Q: What does r²SCAN+U+rVV10 give for Bi₂FePdO₆ [No. 2]?
A: The ρ is 8.05 g/cm3 and the energy above the convex hull of competing phases is 87 meV/atom.

Q: What does r²SCAN give for LaMn₃AlN₄ [No. 84]?
A: The volume per atom is 12.0 Å^3/atom.

Q: What does r²SCAN give for the (120) surface of Fe4CoAl5 [P4/m]?
A: The specific surface energy is 2.27 J m⁻².

Task: estimate the r²SCAN+rVV10 result for Hf₂VN₄ [No. 62].
Answer: ΔH_f -1.61 eV per atom